First-principles data

| Compound | Case | Method | Remark | Energy relative to 0.5 perovskite SrTiO3 + 0.5 perovskite SrZrO3 [meV per formula unit] |
|---|---|---|---|---|
| a (110) superlattice of perovskite SrTiO3 and SrZrO3 | 1 and 1 cation planes in turn, stress-free | PBEsol | not checked against measurements | 89.2 |
| perovskite SrTiO3 with 4 Zr for Ti in 8 formula units | one quasi-random cell, stress-free | HSE06 on r2SCAN+rVV10 geometries | not checked against measurements | 88.6 |